DFT results

- gallium nitride GaN, strained +4.5% in shear between [0001] and [1$\bar{1}$00]: r2SCAN meta-GGA mean distance to the nearest neighbour 1.943 Å, shortest distance from Ga to its first shell of neighbours 1.942 Å, longest distance from Ga to its first shell of neighbours 1.960 Å